Calculations on INNb (space group P-6m2) with rev-vdW-DF2 yield a calculated band gap of 0.0 eV.

With DFT-PBE, we obtain for CaLaO4Sc (space group I4mm) (at the lattice parameters of CaLaInO4) a calculated band gap of 3.5 eV.

Calculations on tetragonal barium peroxide (+3.6% shear deformation between [001] and [100]) with LAK yield a calculated band gap of 2.8 eV.

With DFT-r2SCAN, we obtain for siderite (FeCO3) (space group R-3c) a length of lattice vector a of 4.705 angstrom, a unit cell dimension c of 15.00 angstrom, a theoretical density of 4.015 g cm⁻³ and a mean distance to the closest neighbouring atom of 1.459 angstrom. When it is measured, a = 4.689, c = 15.373 Å (siderite, calcite type) and the density is 3.9436 g/cm³ (calcite type (siderite), 299 K, X-ray diffraction).